Simulation summary

Cu_3 supported on Si(100)(2×1)-Cl, two Cl per dimer (one on each dimer atom) (most favorable adsorption geometry found, cluster unreacted with the surface) was studied in PBEsol (remark: the same calculation in r2SCAN+rVV10 missed its lab check; an atom lies within the surface; rests on an intact structure that is metastable against reacting with the surface; the flat form isn't level), where its energy released per atom when isolated adatoms aggregate into the cluster (positive if exothermic) equals 0.42 eV, its binding energy of one atom to the rest of the adsorbed cluster, relative to an isolated adatom (positive if bound) equals 0.93 eV, its E_form per atom (vs. bulk metal) equals 1.16 eV and its energy released per atom on forming the adsorbed cluster from free gas-phase atoms (positive if exothermic) equals 2.92 eV.

Within r²SCAN+rVV10, Cu5 on S-deficient monolayer MoS2 (freestanding, one S vacancy per 16 top S sites) (no chemical reaction with the support) (remark: this method missed its lab check; the flat form isn't level) is found to have an energy of the heaped or upright form less the flat-lying form of -0.83 eV.